Computed values

DFT (PBEsol) gives magnesium mercury zinc selenide (MgHg2ZnSe4) (space group R3m) a shear modulus (Hill average) of 15.90 GPa, a Young's modulus (Hill average) of 43.30 GPa, an elastic constant C11 of 77.56 GPa, an elastic constant C12 of 40.93 GPa, an elastic constant C13 of 36.85 GPa and an elastic constant C33 of 85.31 GPa.

HSE06 hybrid DFT gives 10H-ZnS a calculated band gap of 3.4 eV. Experiment gives ZnS (β (cubic)) a band gap of 3.6 eV (direct).